First-principles data

Formula  Case  Functional  Remark  Transition level above valence band of 4H-SiC (-1/-2) [eV]  Transition level below conduction band of 4H-SiC (-1/-2) [eV]  Transition level above valence band of amorphous SiO2 (-1/-2) [eV]  Transition level below conduction band of amorphous SiO2 (-1/-2) [eV]
interstitial carbon near the interface of nitridated SiO2 on 4H-polytype SiC(11-20)  7.3 Å from interface 2 inside 4H-SiC, 1 C + 2 Si bonds in charge state +2, 1 C + 3 Si in charge state -2  HSE06 hybrid DFT  one site in one model; this method missed its lab check  2.85  0.28  5.45  2.02